{"formula": "Q³ α-cristobalite SiO2(101) surface (4.9 SiOH nm⁻²)", "case": "band of the Si-O stretch of OH bonded to Hf and Si (one mode per cell) at the reacting site after the step O-HfCl3* + HCOOH → O-HfCl2(O2CH)* + HCl (earlier: HfCl4 binds at O-H and loses Cl as HCl), in-plane cell area of 1.6 nm²", "xc": "PBEsol", "remark": "not checked against measurements; another conformer than in r2SCAN+rVV10; the product may have lower forms; rough, from few k-points", "infrared intensity per cell, sum of the two in-plane polarizations [km/mol]": 230}